First-principles data

1. chalcopyrite InAgSe₂, Bi dopant on an Ag site, site fraction 1/8: PET-OMat-S (machine-learned potential) energy of substitution 1.32 eV
2. GaAl2PSb2 in Cm, As substituting for P, 1 in 6: r²SCAN+SOC (remark: doubtful: it includes the strain energy of another functional's geometry) energy of substitution 0.10 eV
3. Pd₂Li in Fd3̄m, No. 227, Cu dopant on a Li site, site fraction 1/8: DFT (PBEsol) energy of substitution 1.56 eV
4. BiKSeTe in R3m, No. 160, P dopant on a Se site, site fraction 1/7: PET-OMat-S (machine-learned potential) energy of substitution 1.80 eV